{"compound": "bare (100) face of TiN", "system": "surface N atom (bonded to 5 Ti, and to Hf of the adsorbate; 0.1 Å above the adsorbate-free surface's top heavy atom) beside the adsorbed product of the step HfCl4 → HfCl3* + Cl*, coverage 0.86 per nm²", "method": "r2SCAN+rVV10", "remark": "the program warned about the relaxation's electronic state; the product may have lower forms", "shortest bond length N-Ti [Å]": 2.10, "longest bond length N-Ti [Å]": 2.24, "bond length N-Hf (to the adsorbate) [Å]": 2.02}
{"compound": "amorphous Al2O3 with 7.2 OH per nm²", "system": "reaction MoO2Br2 → MoO2Br* + Br* at a full inhibitor layer of bis(dimethylamino)dimethylsilane (bound by SiMe2(NMe2)2 + H* → SiC4H12N* + C2H7N; 1.8 per nm²), less one molecule per cell,, 1.11 nm² cell, gas at 10 Pa", "method": "transition-state theory on r2SCAN+rVV10", "remark": "not checked against measurements; one patch of a glass that a learned potential made; the slab has a lower form; with estimated vibrations", "log10 of the prefactor of the reaction from the adsorbed state in s⁻¹ (400 °C)": 13.7, "log10 of the rate constant of the reaction from the adsorbed state in s⁻¹ (400 °C)": 3.5}
{"compound": "an adlayer of CHC on Si/Ti-terminated C54-TiSi2(131) (axes a < b < c)", "system": "1.11 nm² cell", "method": "optB88-vdW//rev-vdW-DF2", "remark": "not checked against measurements", "mean formation energy per adsorbate (0.9 per nm², against CH4(g) and H2(g)) [eV]": 2.45, "mean formation energy per adsorbate (1.8 per nm², against CH4(g) and H2(g)) [eV]": 2.44, "mean formation energy per adsorbate (2.7 per nm², against CH4(g) and H2(g)) [eV]": 2.53, "mean formation energy per adsorbate (4.5 per nm², against CH4(g) and H2(g)) [eV]": 2.71, "mean formation energy per adsorbate (5.4 per nm², against CH4(g) and H2(g)) [eV]": 2.80}
{"compound": "the reaction RuI* → Ru* + I* on Ru(0001)", "method": "harmonic transition-state theory on r2SCAN+rVV10//rev-vdW-DF2", "remark": "the same calculation in rev-vdW-DF2 missed its lab check on barriers; a pose with a barely broken bond is lower; an earlier saddle may be higher", "log10 of the forward rate constant in s⁻¹ (200 °C)": 12.4, "log10 of the forward rate constant in s⁻¹ (300 °C)": 12.4, "log10 of the forward rate constant in s⁻¹ (400 °C)": 12.4}
{"compound": "electron-induced fragmentation of gas-phase ZrS into S⁺, a neutral zirconium atom and 2 outgoing electrons", "method": "ωB97M-V//ωB97X-D3(BJ)", "remark": "not checked against measurements; a ground state's spin is unsure; spin-contaminated; an atom's spin-orbit lowering may be too small", "thermochemical threshold energy at 0 K [eV]": 15.84}
{"compound": "β-phase Si3N4 (0001) surface with areal densities of 6.0 NH2/nm² and 6.0 NH/nm²", "system": "band of the antisymmetric N-H stretch of hydrogen-bonded NH2 bonded to Hf and Si (one mode per cell) at the reacting site after the step N-H* + Hf(OMe)4 → N-Hf(OMe)3* + MeOH, 1.5 nm² cell", "method": "r2SCAN+rVV10", "remark": "not checked against measurements; the product may have lower forms", "infrared intensity (per cell, field normal to the surface) [km/mol]": 17}
{"compound": "the reaction cyclo[CH2CH2CH2CH2CH2CH2CHCH]* → cyclo[CH2CH2CH2CHCH2CH2CHCH]* + H* on Rh(111)", "method": "harmonic transition-state theory on rev-vdW-DF2", "remark": "this method missed its lab check on barriers", "log10 of the forward rate constant in s⁻¹ (200 °C)": 5.4, "log10 of the forward rate constant in s⁻¹ (300 °C)": 6.6, "log10 of the forward rate constant in s⁻¹ (400 °C)": 7.5, "log10 of the backward rate constant in s⁻¹ (300 °C, per site at unit coverages)": 7.5, "log10 of the reaction probability per collision from the gas (300 °C)": 0.0}
{"compound": "a-InGaZnO (In:Ga:Zn = 2:1:2)", "system": "Zn atom (bonded to 4 O; 2.41 Å from the defect) at an O vacancy holding one H (charge -1; as H on metal; the missing O was bonded to 2 In and 2 Zn; nearest metals Zn at 2.0 Å, In at 2.1 Å, In at 2.3 Å, Zn at 2.4 Å and Ga at 2.7 Å)", "method": "r2SCAN", "remark": "not checked against measurements; a learned potential made the glass; it may ionize in a larger cell; metals trap two of the electrons, and in HSE06 such forms are almost never as stable as charge +1; without the cell's charged background, about 0.2 eV higher per unit of positive charge; with the core hole its sign may differ", "initial-state Zn 1s binding-energy shift (relative to its element's mean in the defect-free film) [eV]": 0.24, "initial-state Zn 1s binding-energy shift (relative to the same atom without the defect) [eV]": -0.27}